Simulation summary

- V2Pt9Zn in No. 123: r²SCAN (remark: metallic, and in good metals electrons carry most of the heat) bulk over shear modulus 2.43, longitudinal sound speed 4.63 km/s, transverse sound speed 2.39 km/s, mean sound speed 2.67 km/s, Debye temperature 324 K, minimum lattice thermal conductivity 0.87 W/(m K)
- HfMnRhIr in No. 216: r²SCAN (remark: metallic, and in good metals electrons carry most of the heat) bulk over shear modulus 2.73, longitudinal sound speed 4.65 km/s, transverse sound speed 2.31 km/s, mean sound speed 2.59 km/s, Debye temperature 307 K, minimum lattice thermal conductivity 0.82 W/(m K)
- Sr2CaMg in No. 99: r²SCAN (remark: metallic, and in good metals electrons carry most of the heat) bulk over shear modulus 1.77, longitudinal sound speed 3.59 km/s, transverse sound speed 2.04 km/s, mean sound speed 2.26 km/s, Debye temperature 191 K, minimum lattice thermal conductivity 0.34 W/(m K)
- Y6BiSb3Se2 in C2/m: r²SCAN+rVV10 (remark: metallic, and in good metals electrons carry most of the heat) bulk over shear modulus 1.61, longitudinal sound speed 4.49 km/s, transverse sound speed 2.62 km/s, mean sound speed 2.91 km/s, Debye temperature 285 K, minimum lattice thermal conductivity 0.59 W/(m K)